Computed values

dissociation of adsorbed hfac into CF3C(O)CC(CF3)O* and H* on Ru(0001), hfac: hexafluoroacetylacetonate by rev-vdW-DF2 (remark: this method missed its lab check) → energy barrier for the surface reaction from the adsorbed initial state 0.89 eV
the reaction CH2CHCCH* → CH2CHCC* + H* on Mo(321) by optB88-vdW//rev-vdW-DF2 (remark: the same calculation in rev-vdW-DF2 missed its lab check) → energy barrier for the surface reaction from the adsorbed initial state 0.94 eV, ETS − E(gas-phase reactant) -3.81 eV